{"compound": "TiTeSe₄", "space_group": "C2/m", "method": "r2SCAN+rVV10", "hole density of states mass [m_e]": 0.23, "effective density of valence states at 300 K [per cm³]": 2.7e+18, "distance to the next valence band [eV]": 0.72}
{"compound": "Cu₂NaRbI₄", "space_group": "I222", "method": "r2SCAN+rVV10", "hole mass (along b) [m_e]": 1.1, "hole mass (along c) [m_e]": 1.9, "hole mass (along a) [m_e]": 2.4}